Task: estimate the DFT-r2SCAN result for cubic BN (F-43m) containing 2.7×10²¹ cm⁻³ substitutional Ge on B sites (3.12% site fraction) (neutral dopants in a periodic supercell, lattice constants fixed at the undoped r2SCAN values, -43m site symmetry) (remark: not checked against measurements).
Answer: average Ge nearest-neighbor distance 1.758 Å, distance of Ge from the ideal lattice position 0.00 Å and average distance from the original host atom to its nearest neighbors before substitution 1.563 Å